Computed values

At the PET-MAD-S 1.6 (machine-learned potential) level, Sn2GeC (P-4m2, No. 115) (remark: without LO-TO splitting) shows a highest Γ-point phonon frequency of 520 1/cm.
At the PET-MAD-S 1.6 (machine-learned potential) level, PbC5 (P3m1, No. 156) (remark: without LO-TO splitting) shows a highest Γ-point phonon frequency of 1173 1/cm.
According to PBEsol, NaAgHgTe2 (P-4m2) (remark: without LO-TO splitting) has a highest Γ-point phonon frequency of 199 1/cm.
At the SevenNet-l3i5 (machine-learned potential) level, MgSnN2 (magnesium tin nitride) (P3m1, No. 156) (remark: without LO-TO splitting) shows a highest Γ-point phonon frequency of 599 1/cm.